Computed values

Task: estimate the a mean-field microkinetic model on r2SCAN+rVV10//rev-vdW-DF2 (worse than guessing on published processes) result for thermal ALD of TiAl on Al-terminated γ-TiAl(110) from Ti(CH3)Cl3, then Al(N(CH3)2)3, then H2 (doses: 10 Pa for 2 s then 100 Pa for 10 s then 100 Pa for 10 s, with 5 s purges) (remark: this model missed its lab check; growth from the precursor alone may be false; the model has no sink for the precursor's carbon, so any that stays limits growth; saturation is unsure, as dense layers rebuild the surface; the slab's lower magnetic state isn't used; no growth of TiAl, with solid TiC favoured; that may be false, as this functional puts deposition too far uphill; the precursor alone deposits more if its residues can form a compound; not yet steady; the outcome rests on a by-product's vapour pressure, which is very unsure).
Answer: net growth per cycle (GPC) of Al at 200 °C 0.00 atoms/nm² and net growth per cycle (GPC) of Ti at 200 °C 0.041 atoms/nm²